Computed values

Crystal & Space group & Case & Functional & Remark & Result \\
\hline
pyrite-type GeN$_{2}$ & - & - & LDA & - & effective mass of electrons 0.52 m₀ \\
Mo4AlSn & I422 & - & HSE06 & - & volume 16.7 Å³/atom \\
LaMnWO$_{6}$ & Cc & - & PBE+U & - & maximum local spin moment 3.850 Bohr magnetons \\
Au$_{8}$Ag$_{2}$InGa & P2/m & - & SOGGA11 & - & N(E) within ~0.4 eV of E$_{F}$ 0.294 states/eV per atom \\
Ta3NbW2Pt2 & Pmm2 & - & MACE-MPA-0 (machine-learned potential) & - & E$_{f}$ -0.31 eV/atom \\
LaNiO$_{6}$Cl & P312 & - & mBEEF & not the ground state & volume 11.9 Å³/atom \\
PbMn$_{2}$Cl$_{6}$ & P$\bar{3}$1m & uniaxial ε_[0001] = +2%, ε$_{⊥}$ = 0 & PET-OMat-S (machine-learned potential) & - & strain energy per atom 1.329 meV per atom; stress along the uniaxial loading direction (positive for tension) 0.789 GPa \\
NaClF & I4/mmm & - & PBEsol & - & ρ 2.523 g cm⁻³; average nearest-neighbor distance 2.211 Å; lattice constant a 3.361 Å; c lattice constant 18.05 Å; mean bond length between the Na site and its 5 nearest neighbours 2.364 Å \\
Au$_{5}$Pd & P4/mmm & - & HSE06 & - & bulk elastic modulus 150 GPa \\
L12 NbCo3 & Pm-3m & +0.8% uniaxial strain along [001] & LDA+SOC & - & N(E) within ~0.2 eV of E$_{F}$ 1.074 states/eV per atom; average Fermi velocity 2.506 10⁵ m/s \\
HfZr3S3Se5 & Cm & - & r2SCAN+D3(BJ) & - & directionally averaged hole effective mass (harmonic mean) 0.308 m₀ \\
TiSSe & - & atomically thin sheet & GFN1-xTB (tight binding) & - & lowest optical phonon frequency at Γ (imaginary shown as negative) 135.3 1/cm \\